According to r²SCAN+rVV10, TlBBr3 [P21/c] has an electric field gradient (EFG) V_zz at thallium nuclei of 4.48 ×10²¹ V/m², a η_Q(Tl) of 0.57, an electric field gradient (EFG) V_zz at boron nuclei of -2.34 ×10²¹ V/m², a η_Q(B) of 0.02, a B NQCC (absolute value) of 2.30 MHz and a highest zero-field quadrupole resonance frequency of the B nuclei of 1.15 MHz.

At the r²SCAN+rVV10 level, Na4Ba2SrAs4 [Immm] shows an electric field gradient (EFG) V_zz at sodium nuclei of 0.46 ×10²¹ V/m², a η_Q(Na) of 0.88, a Na NQCC (absolute value) of 1.16 MHz, a highest zero-field quadrupole resonance frequency of the Na nuclei of 0.650 MHz, an electric field gradient (EFG) V_zz at barium nuclei of -3.30 ×10²¹ V/m² and a η_Q(Ba) of 0.94.

At the r²SCAN+rVV10 level, thorium triselenide [P21/m] shows an electric field gradient (EFG) V_zz at thorium nuclei of 12.2 ×10²¹ V/m², a η_Q(Th) of 0.42, a Th NQCC (absolute value) of 920 MHz and a highest zero-field quadrupole resonance frequency of the Th nuclei of 267 MHz.

At the DFT-r2SCAN level, LaAuZn2 [Cmcm] shows an electric field gradient (EFG) V_zz at lanthanum nuclei of 7.82 ×10²¹ V/m², a η_Q(La) of 0.44, a La NQCC (absolute value) of 39.0 MHz, a highest zero-field quadrupole resonance frequency of the La nuclei of 8.18 MHz, an electric field gradient (EFG) V_zz at zinc nuclei of -2.73 ×10²¹ V/m² and a η_Q(Zn) of 0.36.